Computed values

TlPrHg$_2$Te$_4$ (P$\bar{3}$m1) / r2SCAN+rVV10 (remark: 4f moments left out) / net magnetization 0.00 μB per atom